Crystal; Space group; observed; Theory; Calculated E_gap [eV]
Bi2Fe4O9; #55; band gap 2.1 eV (approximate value); r2SCANh; 3.02